Calculated properties

Calculations on substitutional Al on the In site (Al_In) in zinc-blende indium phosphide with HSE06 hybrid DFT yield a distance from the Al atom to its nearest neighbour, P (charge 0) of 2.41 Å and a displacement of the Al atom from the lattice site (charge 0) of 0.02 Å.